Calculated properties

hybrid DFT (HSE06) gives silicon-site cerium in Ge1 Si3 [P$\bar{4}$m2] (an ordered alloy, on the 2g site with 2 Si + 2 Ge neighbours at a mean 2.38 Å) a distance from the Ce atom to its nearest neighbour, Si (charge +1) of 2.75 Å, a displacement of the Ce atom from the lattice site (charge +1) of 1.05 Å, a distance from the Ce atom to its nearest neighbour, Si (charge 0) of 2.77 Å, a displacement of the Ce atom from the lattice site (charge 0) of 1.02 Å, a distance from the Ce atom to its nearest neighbour, Si (charge -1) of 2.82 Å and a displacement of the Ce atom from the lattice site (charge -1) of 1.11 Å.